| Formula | Method | Remark | Hopping rate per path in the easiest direction at 25 °C [s⁻¹] | Hopping rate per path in the easiest direction at 100 °C [s⁻¹] |
|---|---|---|---|---|
| Pd/Co(0001) (single adatom) | transition-state theory on r2SCAN+rVV10 with RPBE's prefactor | this method missed its lab check on barriers | 2.4e+10 | 5.5e+10 |